Rb2CeO3 (C2/m, monoclinic), at 300 K by r2SCAN => κ_ph 1.3 W m-1 K-1, isotope-pure lattice thermal conductivity (LTC) 1.3 W m-1 K-1, phonon thermal conductivity for a grain size of 100 nm 1.2 W m-1 K-1, phonon thermal diffusivity D_ph 0.66 mm²/s, volumetric heat capacity at constant volume 1.94 MJ/(m³ K), heat-capacity-weighted anharmonic linewidth (% of frequency) 5.7
La3PSe6 (Cmc2_1, orthorhombic) by r²SCAN and r²SCAN+rVV10 => highest LO frequency of the IR-active modes 342 cm⁻¹
Ho2SiO4Se (Pbcm, orthorhombic), at 600 K by r2SCAN => size of cubic forces relative to harmonic forces in per cent for classical thermal motion 20, percent of heat-carrying phonon scattering due to four-phonon processes 8, coherence contribution to lattice thermal conductivity in percent 24
AgCuPtO4 (C2/m, monoclinic) by r2SCAN => root mean square displacement (RMSD) of Ag along the crystallographic a axis at 298 K 0.090 angstrom, root-mean-square displacement of silver atoms along b at 298 K 0.093 angstrom, u_rms,∥c(Ag, 298 K) 0.096 angstrom, root mean square displacement (RMSD) of Cu along the crystallographic a axis at 298 K 0.077 angstrom, root-mean-square displacement of copper atoms along b at 298 K 0.072 angstrom, u_rms,∥c(Cu, 298 K) 0.075 angstrom
EuAl2Se4 (Cccm, orthorhombic), at 300 K by r²SCAN+rVV10 => size of cubic forces relative to harmonic forces in per cent for classical thermal motion 17, percent of heat-carrying phonon scattering due to four-phonon processes 7, coherence contribution to lattice thermal conductivity in percent 5
lithium tellurate (P4_122, tetragonal), electron carriers by HSE06 + SOC => S (900 K, doping 1e+18 cm⁻³) -576 μV K⁻¹, S (900 K, doping 1e+19 cm⁻³) -378 μV K⁻¹, S (900 K, doping 1e+20 cm⁻³) -191 μV K⁻¹, S (900 K, doping 1e+21 cm⁻³) -56 μV K⁻¹
BaTm2O4 (Pnma) by r2SCAN => static dielectric constant ε_0 17
ZnHfN2 (I-42d, tetragonal), electron carriers by r²SCAN + SOC => S (900 K, doping 1e+18 cm⁻³) -586 μV K⁻¹, S (900 K, doping 1e+19 cm⁻³) -389 μV K⁻¹, S (900 K, doping 1e+20 cm⁻³) -203 μV K⁻¹, S (900 K, doping 1e+21 cm⁻³) -80 μV K⁻¹
double perovskite Sr2CaUO6 by r2SCAN => averaged LO-phonon energy E_LO 56 meV
La2Rh2In (P4/mbm) by r2SCAN => plasma energy ħω_p 2.8 eV, root mean square electron velocity on the Fermi surface 0.35 ×10⁶ m/s, D(E_F) including both spins 0.58 per eV per atom, λ 0.96, transport electron-phonon coupling constant 0.99, median phonon energy weighted by α_tr²F(ω)/ω 7.5 meV
potassium phosphinate (C2/c, monoclinic) by r2SCAN => averaged K self-IFC 41 N/m, averaged H self-IFC 143 N/m, averaged P self-IFC 918 N/m, averaged O self-IFC 329 N/m
anti-Ruddlesden-Popper Ba4Sb2O by r²SCAN + SOC (remark: The undoped crystal's own electrons and holes change the coefficient by 10 μV/K or more up to 10¹⁸ per cm³ at 900 K, and the second set's often at heavier doping and lower temperature too. Those values hang on the gap, and on giving electrons and holes the same relaxation time. r2SCAN usually makes a gap too narrow. HSE06 gives these bands a gap of 0.95 eV) => undoped a-axis Seebeck coefficient at 600 K -101 μV K⁻¹, undoped a-axis Seebeck coefficient at 900 K -118 μV K⁻¹, Seebeck tensor component S_cc at 600 K without doping -578 μV K⁻¹, Seebeck tensor component S_cc at 900 K without doping -424 μV K⁻¹
AgScSnS4 (Imma, orthorhombic) by r²SCAN + SOC (remark: The undoped crystal's own electrons and holes change the coefficient by 10 μV/K or more up to 10¹⁹ per cm³ at 600 K and up to 10²⁰ at 900 K, and the second set's often at heavier doping and lower temperature too. Those values, of which some even have their sign reversed, hang on the gap, and on giving electrons and holes the same relaxation time. r2SCAN usually makes a gap too narrow. HSE06 gives these bands a gap of 0.92 eV) => Seebeck tensor component S_cc at 300 K without doping -421 μV K⁻¹, Seebeck tensor component S_cc at 600 K without doping -175 μV K⁻¹, Seebeck tensor component S_cc at 900 K without doping -107 μV K⁻¹
NaCu3Te2 (R-3m, rhombohedral), electron carriers by HSE06 + SOC => (S²σ/τ)_max at T = 300 K subject to abs(S) ≥ 100 μV/K 1.4 ×10¹⁰ W/(m K² s), (S²σ/τ)_max at T = 600 K subject to abs(S) ≥ 100 μV/K 33 ×10¹⁰ W/(m K² s)
Ca4GeP4 (P4_2/nmc, tetragonal), at 300 K by r2SCAN => phonon thermal conductivity in the a direction inside one 100 nm grain 2.5 W m-1 K-1, b-axis lattice thermal conductivity of a single 100 nm grain 2.5 W m-1 K-1, intragrain lattice thermal conductivity along c for a grain size of 100 nm 2.1 W m-1 K-1
La2OSeF2 (P6_3/m, hexagonal), at 300 K by r2SCAN => frequency at 50% cumulative lattice thermal conductivity for 100 nm grains 67 cm⁻¹, frequency at 90% cumulative lattice thermal conductivity for 100 nm grains 139 cm⁻¹